First-principles data

At the PBEsol+DMFT level, the (001) surface of potassium vanadium bromide K2VBr6 [C2/m, No. 12] (5.9 Å thick film) shows a theoretical band gap of 0.00 eV. According to N12-SX, La2Fe4AsPN2 [Amm2, No. 38] has a theoretical band gap of 0.00 eV. At the HSE06 level, the (100) surface of rubidium silver oxide RbAgO2 [C2/c, No. 15] (16.3 Å thick film) shows an electron affinity of 3.98 eV. At the r2SCAN+rVV10+SOC level, Cd3Zn6Se3AsTe5 [Cm, No. 8] (middle dopant pair) (remark: doubtful: it includes the strain energy of another functional's geometry) shows an interaction energy of the pair (negative for attraction) of 0.030 eV. According to MS1, a sheet of PdZrMoSe6 [Cm] (1 layer) (remark: doubtful: it includes the strain energy of another functional's geometry) has a formation energy of -0.66 eV per atom. At the HSEsol level, the lanthanum iridium zinc boride LaIr2Zn2B [P4/mmm, No. 123] shows a density of states within about 0.4 eV of the Fermi level of 0.223 states/eV per atom. At the HSE06 level, a neutral vacancy on the As sublattice (V_As) in In3AsSb2 [P1, No. 1] (36-atom supercell, referenced to the pure elements) (remark: doubtful: it includes the strain energy of another functional's geometry) shows a formation energy of 0.11 eV. According to r2SCAN+D4, a two-dimensional crystal of CaPS3 [R-3, No. 148] (4 layers thick) has an ionization potential of 7.07 eV. According to HSE06, the lanthanum zinc chromium oxide La2ZnCrO6 [R-3, No. 148] has a theoretical gap between filled and empty levels of 2.507 eV and a largest spin moment on one atom of 1.968 μB. At the HSE06 level, the (010) surface of Cs2PdBi2 [Cmcm] (22.7 Å film) shows a theoretical smallest direct gap of 1.244 eV. At the MACE-MPA-0 (machine-learned potential) level, Ba2SiSe3S [P2_1, No. 4] shows a shear modulus (Hill average) of 13.19 GPa, a Young's modulus (Hill average) of 34.05 GPa, a highest zone-centre vibration of the computed cell of 505.4 cm⁻¹, an energy of mixing from Ba2SiSe4 and Ba2SiS4 in the P21/m structure of -4.609 meV/atom, a Poisson's ratio (Hill average) of 0.291 and a longitudinal speed of sound in a polycrystal of 3.189 km/s. At the MACE-MPA-0 (machine-learned potential) level, LaRhGeO [P4/nmm, No. 129] shows an elastic constant C44 of 35.44 GPa, a Poisson's ratio (Hill average) of 0.309, a longitudinal speed of sound in a polycrystal of 4.783 km/s, a transverse speed of sound in a polycrystal of 2.516 km/s and an elastic Debye temperature of 317.9 K. At the PBEsol level, the (10-10) surface of indium gallium germanide In3Ga4Ge2 [P-62m, No. 189] (18.8 Å thick film) shows a surface energy of 0.57 J/m². At the LDA level, P substituting for Ge (next to 2 Ge and 2 Sn) in SnGe [Cm] (1 in 18) (remark: doubtful: it includes the strain energy of another functional's geometry) shows a substitution energy of 0.34 eV. At the r2SCAN level, intermetallic Ti2TaMoCo12 [Fmm2, No. 42] (remark: doubtful) shows a mean distance from Ta to its 12 nearest neighbours of 2.610 Å. According to HSE06, the cobalt nickel silicide Co4NiSi10 [I4/mmm, No. 139] has a formation energy of -0.36 eV per atom. According to HSE06, intermetallic LaPd4Ag2 [I4/mmm, No. 139] has a density of states within about 0.4 eV of the Fermi level of 0.296 states/eV per atom. At the r2SCAN level, a neutral vacancy on the Co sublattice (V_Co) (next to 2 Co, 4 Fe, 4 Mn and 2 Ni) in intermetallic Mn2Fe3Co2Ni3 [Pm, No. 6] (30-atom supercell, referenced to the pure elements) (remark: doubtful: it includes the strain energy of another functional's geometry) shows a formation energy of 1.01 eV. At the HSE06 level, a neutral vacancy on the Sc sublattice (V_Sc) in scandium zirconium silicide ScZrSi [P4/nmm, No. 129] (24 atoms/cell) shows a density of states within about 0.4 eV of the Fermi level of 0.548 states/eV per atom. At the HSE12s level, a (001) film of PtNi2 (about 11 Å thick, with Cu for the outermost Ni) shows a theoretical band gap of 0.00 eV. At the WC level, Au substituting for Ag (Au_Ag) in intermetallic Mo7Ag [C2/m, No. 12] (1 out of 4) shows a density of states within about 0.4 eV of the Fermi level of 0.741 states/eV per atom. According to r2SCAN+SOC, a neutral vacancy on the W sublattice (V_W) (site 3 of 3) in intermetallic TaW5 [C2/m, No. 12] (Ta-rich limit, 36-atom supercell) (remark: doubtful: it includes the strain energy of another functional's geometry) has a formation energy of 4.07 eV. At the r2SCAN level, the titanium palladium antimonide TiPd5Sb [P4/mmm, No. 123] shows a density of states within about 0.4 eV of the Fermi level of 0.609 states/eV per atom. According to r2SCAN+D3(BJ)-ATM, a neutral N interstitial in Zr5TiN6 [P-3m1] (36-atom cell) has a density of states within about 0.4 eV of the Fermi level of 0.310 states/eV per atom. At the PET-OMat-S (machine-learned potential) level, the iron ruthenium phosphide Fe3RuP4 [C2, No. 5] shows a bulk modulus of 188 GPa. According to PBEsol, the calcium ruthenium iridium silicide Ca2RuIr3Si4 [P-4m2, No. 115] has a density of states within about 0.4 eV of the Fermi level of 0.459 states/eV per atom. At the HSE06 level, Cl substituting for C (Cl_C) in Nb2CN [P-6m2, No. 187] (1 out of 8) shows a density of states within about 0.4 eV of the Fermi level of 0.271 states/eV per atom. According to PBE0@PBE, the strontium bismuth oxide SrBi2O6 [P-31m, No. 162] has a theoretical widest gap near the Fermi level of 3.471 eV and a theoretical gap between filled and empty levels of 3.471 eV. As measured, SrBi2O6 (P-31m) has a band gap of 1.93 eV (PbSb2O6 type). According to OFR2, the niobium molybdenum selenide NbMo2Se6 [Cm, No. 8] (remark: doubtful: it includes the strain energy of another functional's geometry) has a formation energy of -0.80 eV per atom. According to r2SCAN, the (110) intermetallic MgIr2In surface [Fm-3m, No. 225] (4.5 Å thick film) has a work function of 3.74 eV. According to r2SCAN, neutral antisite Ru on the Ga sublattice (Ru_Ga) in intermetallic Y6RuGa2 [P31m, No. 157] (27 atoms/cell) has a mean outward shift of the defect site's first shell of neighbours of -0.088 Å and a largest shift of a host atom of 0.250 Å. At the PBEsol level, Li substituting for Fe (Li_Fe) in intermetallic FeGa3 [P4_2/mnm, No. 136] (1 out of 8) shows a theoretical gap between filled and empty levels of 0.000 eV.